In atom occupying an Ni site in amorphous Ni₅₀Ta₅₀, sample mean, one value per site by PBEsol on r2SCAN geometries (remark: not checked against measurements; a learned potential made the glass; some hops end in hardly any well; only 1 site gave a value; sites were chosen for an easy hop of the host's atom) -> vacancy exchange barrier with a neighboring Ni vacancy 2.99 eV